r2SCANh run on In4AsP3 in P-43m (remark: doubtful: it includes the strain energy of another functional's geometry) finished: formation energy referenced to the F-43m phases of InP and InAs = 4.126 meV/atom
r2SCANh run on In4As3P in P-43m (remark: doubtful: it includes the strain energy of another functional's geometry) finished: formation energy referenced to the F-43m phases of InP and InAs = 4.162 meV/atom